DFT results

NbWMo (space group C2/m), (100) surface, 7.8 Å film / HLE17 / E_vac − E_F 4.25 eV
N5 Nb6 O1 (space group I4/mmm) / PBEsol / atomic volume 12.5 Å³ per atom
Pd5 V1 (100) (space group Cmmm), 7.7 Å thick film / HSE06 / net spin moment 0.30 μB per atom
Cu1 In1 Ni2 (space group I-4m2), neutral vacancy on the Ni sublattice (site 2 of 2), 32-atom host supercell / r²SCAN / average outward displacement of the defect's nearest neighbors -0.001 Å / maximum displacement of a host atom from its unrelaxed position 0.078 Å
VTlF2 (space group R-3m), (11-20) surface, 9.8 Å film / r²SCAN+D3(BJ)-ATM / E_vac − E_F 2.96 eV
Hg3 Se2 Te1 (010) (space group Cc), 6.7 Å thick film / PBEsol / electron affinity 4.40 eV
Cu1 Te2 Zr6 (10-10) (space group P-62m), 13.1 Å thick film / r²SCAN / E_vac − E_F 3.59 eV
corundum-type indium oxide (space group R-3c), Be-for-In substitution, substitution level 1/12 / MS1 (remark: doubtful: it includes the strain energy of another functional's geometry) / substitution energy E_sub 1.29 eV
Al8 Ca3 La1 (space group R3m) / PBEsol / bulk elastic modulus 62 GPa
Al2 Cu2 Hf2 Ni1 Rh1 (space group P-4m2), Pd-for-Rh substitution, substitution level 1/4 / r²SCAN / average DOS within approximately ±0.4 eV of the Fermi level 0.461 states/eV per atom
Co3 Ni3 Pt1 (space group P63/m) / MACE-MPA-0 (machine-learned potential) / E_f -0.02 eV/atom
MgAg3Ga3 (space group R-3), (10-11) surface, 12.2 Å film / PBEsol / calculated band gap 0.00 eV
Hf1 Mn1 Sb2 (10-10) (space group P-3m1), 3.4 Å thick film / PBEsol / net spin moment 0.76 μB per atom
In3 Pt1 Y4 (space group P4/mmm) / PBEsol / average DOS within approximately ±0.4 eV of the Fermi level 0.628 states/eV per atom
Nb1 Pt1 Se2 Te2, 2D sheet / PBEsol / average DOS within approximately ±0.4 eV of the Fermi level 0.494 states/eV per atom
Ga3B5N4As4 (space group Cm), neutral Ga-on-As antisite (site 3 of 4), 32-atom cell / r²SCAN / average outward displacement of the defect's nearest neighbors 0.203 Å / maximum displacement of a host atom from its unrelaxed position 0.351 Å